With r2SCAN on r2SCAN+rVV10 geometries, we obtain for reacted Sn(NMe2)4 (turned into C8H25N4Sn (with H from the slab, on O)) on amorphous SiO2 with a surface OH density of 4.1 nm⁻² (0.69 nm⁻² coverage) (remark: one small patch, and a learned potential made the glass; the surface is metastable, as it has a lower form; other products may be lower) a shift of the vacuum level by the adsorbate (relative to the adsorbate-free surface) of -0.66 eV.